Computed values

compound; space group; case; functional; result
tetragonal TiTaRu2; P4/mmm, No. 123; +2% uniaxial strain along [001]; DFT-PBEsol; computed band gap E_g 0.0 eV
beta-Sn; I41/amd; -1% biaxial strain in the (001) plane; DFT-PBE; ε_⊥ (normal to the (001) plane) 0.578 %